Computed values

Compound, Theory, Remark, "Substitution energy (Cl taken from gaseous HCl minus ½ H2, Rh returned to solid Rh) [eV]", "Segregation energy (from the like site 3.7 Å deep, negative if this site is favored) [eV]"
single chlorine atom substituted into the rhodium lattice 1.8 Å beneath the (100) face, RPBE on rescaled rev-vdW-DF2 geometries, "the same calculation in rev-vdW-DF2 missed its lab check on pure metals; metastable, as the impurity lies over 1 eV lower away from the site", 4.08, 0.18